We ran HSE06 on sulfur on the oxygen site in cubic rhenium(VI) oxide (1 in 24) and found that its DOS within ~0.4 eV of E_F is 0.218 states/eV per atom.

When platinum on the iridium site in Sc₄Ir₂In (R3̄m, No. 166) (1 in 8) is calculated with optB88-vdW, the DOS within ~0.4 eV of E_F is 0.625 states/eV per atom.

When Al5AsSb4 (Imm2) is calculated with MS-PBEl, the harmonic mean of the directional hole effective masses is 0.325 mₑ.

When a (112̄0) slab of disodium peroxide (P6₃/mmc, No. 194) (9.2 Å film) is calculated with r2SCAN+D4, the γ_surf is 0.88 J/m^2.

When a (100) slab of PtCu₂Al (I4̄m2, No. 119) (3.7 Å film) is calculated with HSE06 (remark: doubtful: it includes the strain energy of another functional's geometry), the γ_surf is 1.56 J/m^2.

When selenium on the iodine site (site 2 of 3) in Ta₃TeI₇ (P6₃mc, No. 186) (1 in 28) is calculated with r2SCAN+D3(BJ), the lattice parameter a is 7.615 Å, the unit-cell parameter c is 13.98 Å, the average distance from the dopant site to its 2 nearest neighbors is 2.474 Å and the per-atom volume change ΔV/V_0 is -0.549 %.

When a neutral Mo-on-Se antisite (next to 2 Mo and 1 Nb) in NbMoS2Se2 (P-1) (24-atom cell, from the pure elements) is calculated with HSE06 (remark: doubtful: it includes the strain energy of another functional's geometry), the defect formation enthalpy ΔH_f is 3.82 eV.

When a film with its surfaces parallel to the (110) planes of IrNiCuAl (about 8 Å thick, with Co for the outermost Al) is calculated with HSE06, the DOS within ~0.2 eV of E_F is 0.271 states/eV per atom, the spin polarisation near the Fermi level is -7.14 % and the maximum site-projected spin moment is 2.429 μ_B.

When V₆Ni₃Pt (Amm2, No. 38) is calculated with r2SCAN, the DOS within ~0.4 eV of E_F is 0.903 states/eV per atom.

When a 2D sheet of AgBSe₂ (P1̄, No. 2) (1 layer) is calculated with N12-SX, the calculated E_g (direct) is 2.472 eV and the harmonic mean of the directional hole effective masses is 1.762 mₑ.

We ran PBEsol on neutral interstitial hydrogen in In₆ReO₁₂ (R3̄, No. 148) (38-atom cell) and found that its DOS within ~0.4 eV of E_F is 0.185 states/eV per atom, its spin polarisation near the Fermi level is 63.59 %, its M_tot per cell is 2.95 μ_B and its maximum site-projected spin moment is 0.905 μ_B.

When Sr2MgSb2 (Cmc21) is calculated with SOGGA, the formation energy is -0.89 eV/atom.